DFT results

1. Pd5In (No. 12): r2SCAN meta-GGA avg. NN distance at the In site (12 neighbors) 2.806 angstrom